First-principles data

When In4Ga3As7 (R3m, No. 160) (R3m order with 14% unlike pairs) is calculated with r2SCAN (remark: doubtful: it includes the strain energy of another functional's geometry), the energy relative to the R3m order with 29% unlike pairs is -0.667 meV/atom.